Calculated properties

rev-vdW-DF2 predicts that the reaction Rh(EtCp)* + H* → Rh* + EtCpH* on Rh(211) (EtCpH: 1-ethylcyclopentadiene) (remark: the saddle is only one stage's, and another may be higher; DFT didn't follow the whole path; the saddle is mainly another motion than the bond's breaking) has a breaking Rh-C bond distance at the TS of 2.65 angstrom, a d(C–H) at the transition state for the incipient bond of 1.14 angstrom, a ν$_{imag}$ of the transition state (magnitude, slab frozen) of 40 cm⁻¹, a net adsorbate charge at the transition state from Bader analysis of -0.10 e and an E$_{ZPE}$(TS) − E$_{ZPE}$(IS) of 0.09 eV.